Calculated properties

rev-vdW-DF2 predicts that the band of the Si-O stretch of OH bonded to Si (mixed with the motion of the slab's own bonds; bend of OH bonded to Si; 2 modes per cell) at the reacting site before the step O-SiMe3* + InMe3 → O-InMe2* + SiMe4 (earlier: SiMe3(NMe2) binds at O-H and loses NMe2 as HNMe2) on α-cristobalite SiO2(101) with 4.9 single silanols per nm² (1.6 nm² cell) (remark: such values missed their lab check in r2SCAN+rVV10) has an intensity-weighted harmonic frequency ΣI_iω_i/ΣI_i of 948 cm⁻¹. LC-ωPBE-D3(BJ)/SMD//B3LYP-D4 predicts that Si-Ge bond breaking by H2O, with assistance from H3PO4, in the water-solvated SiH(OH)2-GeH3 cluster model of SiGe (3 further explicit waters, etchant at 1 mol/L, associative path) (remark: this method missed its lab check) has a G_rel of the reactant complex (RC) at 25 °C, with the infinitely separated reactants set to zero of 20.8 kJ/mol, a Gibbs energy change from the separated reactants to the first intermediate (adduct) at 25 °C of 81.2 kJ/mol, a ΔG‡(TS2) with respect to the separated reactants for Si–Ge bond scission at 25 °C of 100.8 kJ/mol, a Gibbs energy of the 2nd intermediate with respect to the infinitely separated reactants at 25 °C (bond ruptured, new group attached to the centre) of 80.6 kJ/mol and a ΔG_PC relative to isolated reactants (T = 25 °C) of -70.6 kJ/mol. DFT (r2SCAN) predicts that an O atom (bonded to 2 Ga and 1 Zn; 2.74 Å from the defect) at an O vacancy holding one H (charge +1; as H on metal; the missing O was bonded to 1 In and 2 Ga; nearest metals Ga at 1.7 Å, In at 2.7 Å, Ga at 2.9 Å, Ga at 3.0 Å and Zn at 3.1 Å) in amorphous In-Ga-Zn oxide (In:Ga:Zn = 1:2:1) (remark: such values missed their lab check; a learned potential made the glass) has a ¹⁷O QCC (C_Q) of -4.66 MHz and a quadrupolar asymmetry of 0.69. PBEsol on HSE06 geometries predicts that the (Li_Zn + N_O) complex in wurtzite zinc monoxide (P6_3mc) (charge -1, spin 1/2, about C3v symmetry, nucleus: Zn with 4 O at 1.97 to 2.00 Å, 2.99 Å from the atom with the most spin) (remark: the isotropic part lacks core polarization) has an isotropic hyperfine coupling constant of ⁶⁷Zn of -2.73 MHz and a ⁶⁷Zn dipolar hyperfine coupling T (A∥ = a_iso + 2T) of 0.25 MHz. RPBE on r2SCAN geometries predicts that vacancy-mediated Cr diffusion in HfN (hafnium(III) nitride) (Fm-3m) (on Hf's site, paired with a vacancy of Hf) has a magnetic moment of Cr at the transition state of 2.06 μB. ωB97X-D3(BJ) predicts that the gas-phase proton-transfer reaction Pt(CH3)2(CO)2 + HI → Pt(CH3)I(CO)2 + CH4 has an entropy change of the reaction at 298 K and 1 bar of -11.7 J/(mol K) and a ΔZPE of reaction of 9.5 kJ/mol. ωB97M-V/SMD//B3LYP-D4 gives the Si(SiH3)F2-H cluster (silicon model) with its Si-H bond oxidized by H2O2 and HF in aqueous solution (3 further explicit waters, etchant at 1 mol/L, its parts already together, multistep oxidation) (remark: this method missed its lab check; in ωB97M-V/SMD it lies below a neighboring minimum, so is no barrier from that side) a free energy of TS1 (Si–O formation with H transfer) relative to the isolated reactants at 25 °C of 34.9 kJ/mol. rev-vdW-DF2 gives Ru(tmm)(CO)3 adsorbed on Al-terminated RuAl(100) precovered with 6.2 CH3 per nm² (1.61 nm² cell, tmm: trimethylenemethane) a net Bader charge of the adsorbate of -0.09 e, a work function change upon adsorption, ΔΦ of -0.73 eV and a maximum harmonic vibrational wavenumber of the adsorbate of 3143 cm⁻¹. RPBE gives N at the Σ19 (116)[1-10] symmetric tilt grain boundary in bcc W (one solute atom per 0.62 nm²) (remark: the same calculation in r2SCAN missed its lab check) an energy change on moving the solute from an interstitial site in bulk W to the most stable segregation site of -2.57 eV. HSE06//r2SCAN+rVV10 gives a rearranged form of bare monoclinic ZrO2(001), after adsorbing 16.8 HF per nm² (1.07 nm² cell) (remark: a rebuilt layer, which a real surface needn't reach) an energy of the highest occupied electronic state in the slab's upper half, with the vacuum level at zero of -8.95 eV and a vacuum-referenced CBM projected on the upper half of the slab of -3.08 eV. DFT (r2SCAN) gives an O atom (bonded to 1 Ga and 2 Zn; 3.54 Å from the defect) at interstitial H (charge -1; as a hydroxyl; nearest metals Zn at 2.5 Å, Ga at 2.5 Å, Zn at 2.6 Å, Ga at 2.7 Å and Zn at 2.8 Å) in amorphous Ga-Zn oxide (Ga:Zn = 1:2) (remark: not checked against measurements; a learned potential made the glass; it may ionize in a larger cell; metals trap two of the electrons, and in HSE06 such forms are almost never as stable as charge +1; without the cell's charged background, about 0.2 eV higher per unit of positive charge; with the core hole its sign may differ) an O 1s binding energy shift without final-state effects, relative to the O average in the defect-free film of -0.49 eV and an initial-state contribution to the O 1s binding energy shift, referenced to the same atom with no defect present of -0.05 eV. hybrid DFT (HSE06) predicts that the (F_O + Zr_Hf) complex in monoclinic hafnium(IV) oxide (P2_1/c) (charge 0, spin 1/2, on the O site with 3 Hf at a mean 2.08 Å, about C1 symmetry, nucleus: Hf with 7 O at 2.04 to 2.25 Å, 5.79 Å from the atom with the most spin) (remark: hardly checked against measurements for such a metal; the isotropic part lacks core polarization) has an A_iso(¹⁷⁷Hf) of 4.95 MHz and a dipolar ¹⁷⁷Hf hyperfine coupling constant T (A∥ = a_iso + 2T) of -0.15 MHz. optB88-vdW//rev-vdW-DF2 predicts that the reaction CCCC(CF)O* → CCCC(C)O* + F* on Al/Cu-terminated θ-CuAl2(101) (remark: the same calculation in rev-vdW-DF2 missed its lab check; the surface itself rearranges; the barrier may be far too high, as the top wasn't joined to the reactant; no saddle, as the path falls straight to the products) has a peak energy of the proposed reaction pathway with respect to the adsorbed reactant of 0.78 eV. r2SCAN molecular dynamics gives the recoil ejection of H from the surface of Si0.5Ge0.5(100)-(2×1), with one H on each dimer atom, then modified (added HF: 4.9 per nm²) (kick along the outward normal to the H atom, which has 1 H-Ge bond to the surface and lies 0.91 Å below the highest atom, 1.22 nm² cell at 0 K, one trajectory after a recoil of 3.967 eV) a change in potential energy ΔU at t = 2 fs of 0.61 eV, a change in potential energy ΔU at t = 4.31 fs of 1.75 eV, a change in potential energy ΔU at t = 7.27 fs of 2.66 eV, a change in potential energy ΔU at t = 11.77 fs of 3.12 eV and a change in potential energy ΔU at t = 17.25 fs of 3.33 eV. hybrid DFT (HSE06) predicts that the (Ge_Al + Li_Al) complex in wurtzite aluminium nitride (in its lowest form at each charge) (remark: not checked against measurements) has a ΔV_rel (q = -1, E_F = E_V) of 3.4 Å3, a relaxation volume at charge -1, Fermi level at the bottom of the conduction band of -3.6 Å3, a biaxial strain coefficient of the formation energy ((001) plane, tensile strain positive) in charge state -1, Fermi energy at the valence-band maximum of -182 meV/%, a strain derivative of the defect formation energy for uniaxial stress along [100] (tensile strain positive), charge state -1, E_F at the VBM, minimum over defect orientations of -65 meV/% and a formation energy change per unit tensile strain under [100] uniaxial stress, highest value over orientations, q = -1, E_F at the valence band maximum of -64 meV/%. hybrid DFT (HSE06) gives Ge on Ga's site next to interstitial F in wurtzite GaN (P63mc) (charge +1, spin 1/2, about C1 symmetry, nucleus: Ga with 4 N at 1.89 to 1.95 Å, 1.89 Å from the atom with the most spin) (remark: this charge is never the stable one; the isotropic part lacks core polarization) an isotropic hyperfine parameter a(⁶⁹Ga) of -106 MHz and a ⁶⁹Ga anisotropic hyperfine parameter b (A∥ = a + 2b) of 2.13 MHz. PBEsol ΔSCF on HSE06 geometries gives an O atom (bonded to 1 Hf at 1.93 Å and 1 Zr at 1.99 Å with an angle of 102°; 2.4 Å from the defect's centre; 0.2 Å into the amorphous SiO2 from the SiO2/Hf0.5Zr0.5O2 interface nearest the channel's lower face) at interstitial H (charge -1; 2.2 Å into the amorphous SiO2 from the SiO2/Hf0.5Zr0.5O2 interface nearest the channel's lower face) in a stack of Hf0.5Zr0.5O2/SiO2/Si(001) (remark: atoms' shifts narrowly missed their lab check; one small model of the interface) an O 1s CLS vs. the average BE in the interior of the defect-free a-SiO2 layer atop the channel of -2.56 eV, an initial-state part of the O 1s shift relative to the mean line inside the amorphous SiO2 on the channel's upper face without the defect of -1.27 eV and a final-state contribution to the O 1s core-level shift, referenced to the mean line in the defect-free amorphous SiO2 on the channel's upper face of -1.29 eV. PBE0-D3(BJ)/SMD//B3LYP-D4 predicts that the GeF3-NHGe(OH)3 + OH⁻ reaction in water (Ge–N cleavage, cluster model of an oxidized Ge nitride surface) (3 further explicit waters, etchant at 1 mol/L, associative path) (remark: this method missed its lab check; no saddle was found, so a constrained structure stands in for it) has a ΔG of TS1 for Ge-O bond formation at 25 °C with respect to the separate reactants of -2.1 kJ/mol. LAK with a full core hole on r2SCAN geometries predicts that an O atom (neighbours Ga at 1.83 Å (which has 4 O), Ga at 1.85 Å (4 O), Zn at 2.06 Å (4 O)) in low-density amorphous InGaZnO4 (5.53 g/cm³) (defect-free, quenched sample 8, 1 eV broadening, energy scale calibrated to ZnO's measured peak) (remark: such values missed their lab check; a learned potential made the glass) has an oxygen K-edge XAS onset (0.25 Mb cross-section threshold) of 532.41 eV, an O K-edge XAS centroid (528–548 eV) of 538.69 eV, an energy position of peak 1 of 3 in the O K-edge X-ray absorption near-edge structure of 534.4 eV, an energy of the 2nd of 3 maxima in the oxygen K-edge X-ray absorption spectrum of 537.6 eV and an E_peak (O K-edge absorption, peak 3 of 3) of 545.2 eV. DFT (r2SCAN) predicts that an interstitial Y atom in a-SiO2 with an OH:Si ratio of 1:6 (charge +3, Fermi level at mid-gap, mean over cells' lowest sites) (remark: not checked against measurements; the glass is a bond-switching model) has an E_sol vs. bulk Y of -0.57 eV and a formation energy with μ_Y set to the energy of an isolated Y atom of -4.68 eV. harmonic transition-state theory on optB88-vdW//rev-vdW-DF2 predicts that the reaction Rh(Me-amd)(CO)2* → Rh(CO)2* + Me-amd* on Rh(111) precovered with 7.6 CO per nm² (1.57 nm² cell, Me-amd: N,N'-dimethylacetamidinate) (remark: the same calculation in rev-vdW-DF2 missed its lab check on clean surfaces' barriers; any barrier to entering the layer is left out; may be too fast, as any rise to the separated fragments isn't counted) has a base-10 logarithm of the reaction probability per incident gas molecule at 300 °C, if not blocked by the layer of 0.0. spin-polarized r2SCAN+rVV10 on geometries relaxed without spin predicts that a RuAl(110)/FE-Hf0.5Zr0.5O2(001) (Pca2_1)/RuAl(110) junction at zero bias (short circuit) (8 cation planes thick, ordered alloy, CsCl-type RuAl strained to fit the film, abrupt single-domain model, polarization counted from cubic fluorite, with 1/2 O removed and 1/2 N added for each outermost cation at its top interface, at the bottom electrode) (remark: the same calculation in r2SCAN+rVV10 missed its lab check; includes any change in the interface's bonding) has an electron barrier with polarization pointing away from the electrode minus that with it pointing toward the electrode of -0.02 eV. rev-vdW-DF2 predicts that the reaction CHCHCC* → C2H2* + C2* on Si/Ti-terminated C54-TiSi2(131) (axes a < b < c) (remark: not checked against measurements) has a reaction energy relative to isolated adsorbed species, without coadsorbate interactions of 0.08 eV. r2SCAN with a full core hole predicts that an O atom (neighbours Ga at 1.84 Å (which has 4 O), Zn at 1.98 Å (4 O), Ga at 2.01 Å (5 O), Zn at 2.16 Å (5 O)) in amorphous oxide with a metal composition of In:Ga:Zn = 1:3:2 (defect-free, quenched sample 6, 1 eV broadening, energy scale calibrated to ZnO's measured peak) (remark: not checked against measurements; a learned potential made the glass) has an O K-edge XANES peak height (absolute cross section, peak 1 of 3) of 1.44 Mb, an oxygen K-edge photoabsorption cross section at peak 2 of 3 of 0.51 Mb and an O K-edge NEXAFS cross section at the 3rd of 3 maxima of 0.45 Mb. hybrid DFT (HSE06) predicts that a near-interface Si dangling bond (back-bonds to 2 Si, 1 O) with its Si replaced by As, Al2O3 on Si(001) (0.6 Å into the Si from interface 2, the lower (001) face of Si against Al2O3) (remark: one site in one model; not checked against measurements) has a passivation reaction energy (negative if exothermic) exchanging atoms with grey As and Si (Fermi level at mid-gap of Si) of -0.89 eV. RPBE on r2SCAN geometries gives an In atom dissolved interstitially in amorphous W64B20N16 (relaxed from the largest voids, mean over sites) (remark: the same calculation in r2SCAN missed its lab check; a learned potential made the glass; other atoms move most in some hops; some hops don't start from their lowest state; single hops understate the barrier to diffusion) a lowest hopping barrier (single jump) of 2.26 eV and an E_sol at the saddle point of the easiest hop, referenced to bulk In of 4.69 eV. DFT (r2SCAN) predicts that a near-interface Si vacancy, SiO2 on the polar faces of 4H SiC, model no. 3 (0.6 Å into the 4H-SiC from interface 1, the Si face, (0001), of 4H-SiC against SiO2, at a site bonded to 3 C + 1 O) (remark: one site in one model; the defect moves or rebonds away from this site; includes a wider rearrangement of the stack; the same calculation in HSE06 missed its lab check) has an ε(0/-2) − E_VBM, 4H-SiC of 1.69 eV. PBEsol on r2SCAN geometries gives La in solid solution in Sc-Al compound ScAl (Pm-3m) (rich limits set by the pure elements or spontaneous vacancies, ignoring other compounds) (remark: the same calculation in r2SCAN missed its lab check; may not be converged with the cell's size; this route is in doubt) an activation energy for Sc-vacancy-mediated diffusion at equilibrium under Sc-rich conditions, referenced to the most stable site of 2.92 eV, an activation energy for Al-vacancy-mediated diffusion at equilibrium under Sc-rich conditions, referenced to the most stable site of 3.36 eV, an activation energy for Sc-vacancy-mediated diffusion at equilibrium under Al-rich conditions, referenced to the most stable site of 1.98 eV and an activation energy for Al-vacancy-mediated diffusion at equilibrium under Al-rich conditions, referenced to the most stable site of 6.16 eV. hybrid DFT (HSE06) gives Si on Al's site next to Zr on Al's site in alpha-Al2O3 (R-3c) (charge -1, spin 1/2, about C1 symmetry, nucleus: Al with 6 O at 1.73 to 2.03 Å, 2.89 Å from the atom with the most spin) (remark: this charge is never the stable one; the isotropic part lacks core polarization) a smallest-magnitude principal component of A(²⁷Al) of 26.3 MHz, a principal ²⁷Al hyperfine coupling of second-largest magnitude of 27.2 MHz and a principal ²⁷Al hyperfine coupling of largest magnitude of 29.1 MHz. rev-vdW-DF2 predicts that the decomposition of CH2C(CH2)N* to CH2CN* + CH2* on the (111) face of NiSi terminated by both nickel and silicon and carrying 2.6 Ni adatoms per square nanometer (1.16 nm² cell) (remark: the barrier may be too low, as DFT didn't follow the whole path) has a C–C separation in the transition state of the bond undergoing scission of 2.18 Å, an abs(ν_imag) at the TS, rigid slab of 189 cm⁻¹, a net atomic Bader charges summed over the adsorbate in the transition state of -2.27 e and a ZPE correction to E_a,fwd of -0.10 eV. r2SCAN ΔSCF on HSE06 geometries predicts that an O atom (bonded to 2 Si at 1.61 to 1.63 Å with an angle of 142°; 2.1 Å from the defect's centre; 5.5 Å into the amorphous SiO2 from the other interface) at a Si dangling bond (backed by three O) with added Cl (charge 0; 5.7 Å into the amorphous SiO2 from the interface) in a stack of crystalline Si(001) with a nitrided SiO2 overlayer (remark: atoms' shifts narrowly missed their lab check; one small model of the interface) has a core-level shift (CLS) of O 1s from its mean binding energy inside the pristine (defect-free) amorphous SiO2 of 0.38 eV. a mean-field microkinetic model on RPBE//rev-vdW-DF2 (worse than guessing on published processes) predicts that thermal ALD of TiSi on Si-terminated TiSi(210) (axes b < c < a) from Ti(CH3)2Cp2, then SiH4, then H2 (doses: 10 Pa for 2 s then 100 Pa for 10 s then 100 Pa for 10 s, with 5 s purges) (remark: this model missed its lab check; growth from the precursor alone may be false; the model has no sink for the precursor's carbon, so any that stays limits growth; no growth of TiSi; that may be false, as this functional puts deposition too far uphill) has a net Si gain per ALD cycle at a substrate temperature of 400 °C of 0.00 atoms/nm² and a net Ti gain per ALD cycle at a substrate temperature of 400 °C of 0.00 atoms/nm².